Calculated properties

CoNiPtRh [I-4m2] was studied in DFT (r2SCAN), where its plasma frequency equals 6.60 eV, its rms Fermi velocity equals 5.63 ×10⁵ m/s, its resistivity times mean free path equals 7.24 ×10⁻¹⁶ Ω m², its lowest plasma frequency equals 6.58 eV, its highest plasma frequency equals 6.65 eV and its resistivity times mean free path along best axis equals 7.13 ×10⁻¹⁶ Ω m². Ga3GeLa2 [Fmmm] was studied in DFT (r2SCAN), where its resistivity times mean free path along worst axis equals 30.9 ×10⁻¹⁶ Ω m². Within DFT (r2SCAN), B2EuGeO6 [R-3] is found to have an electrons per atom (filled shells, Eu 5d) of 0.7, a band centre from the valence band top (filled shells, Eu 5d) of -7.17 eV, an electrons per atom (filled shells, Eu 4f) of 7.0, a band centre from the valence band top (filled shells, Eu 4f) of -0.08 eV, an electrons per atom (filled shells, Ge 4s) of 0.6 and a band centre from the valence band top (filled shells, Ge 4s) of -13.01 eV. Within DFT (r2SCAN), MnFeZnN [R3m] is found to have an electrons per atom (filled shells, Mn 3d) of 5.5, a band centre from the Fermi level (filled shells, Mn 3d) of -3.33 eV, an electrons per atom (filled shells, Fe 3d) of 6.5, a band centre from the Fermi level (filled shells, Fe 3d) of -3.44 eV, an electrons per atom (filled shells, Zn 3d) of 10 and a band centre from the Fermi level (filled shells, Zn 3d) of -7.55 eV.